* B20 nickel monosilicide (P213, cubic): GGA-PBEsol density 6.457 g/cm³, mean distance to the nearest neighbour 2.342 Å, lattice constant a 4.469 Å, shortest distance from Ni to another atom 2.342 Å [measured: NiSi (orthorhombic, Pnma): density = 5.92 g/cm³ (theoretical density)]
* InGa3O6 (Cm, monoclinic): GGA-PBEsol computed band gap 1.57 eV [measured: (In0.25Ga0.75)2O3 (alloy): band gap = 4.55 eV (film)]
* h-barium titanate, under +4.5% shear between [0001] and [1-100]: PET-OMAD-S (machine-learned potential) energy relative to the unstrained cell 5.428 meV/atom, shear stress 2.973 GPa
* NbP (P-6m2): GGA-PBEsol volume 15.6 Å³ per atom
* TaBGe2 (R3m, rhombohedral): DFT-LDA density of states within about 0.2 eV of the Fermi level 0.773 states/eV per atom, mean Fermi velocity 5.120 10⁵ m/s
* Pd6Ge2Si (P-6, hexagonal): GGA-PBEsol formation energy -0.64 eV per atom
* Co6MoNb (P-6m2, hexagonal), -2.4% axial strain in the [11-20] direction: PET-OMat-S (machine-learned potential) volume 11.6 Å³ per atom
* tungsten ditelluride, atomically thin sheet, uniaxial strain of +1.6% in the sheet plane, transverse to the shortest primitive vector, no Poisson relaxation: GGA-PBE electron affinity 3.81 eV
* GaCuCl4 (P2/m, monoclinic): PBE+D3(BJ) bulk modulus 22 GPa
* Mo2Ti2SeTe7 (P3m1, trigonal), under biaxial strain of -0.8% in the (0001) plane: rev-vdW-DF2 volume 25.5 Å³ per atom
* PbI2, sheet: PET-OMAD-S (machine-learned potential) (remark: without LO-TO splitting) highest zone-center phonon frequency 114 cm⁻¹
* Zn4PbSe5 (I4/mmm, tetragonal), at p = 2 GPa: GGA-PBEsol density of states within about 0.2 eV of the Fermi level 0.198 states/eV per atom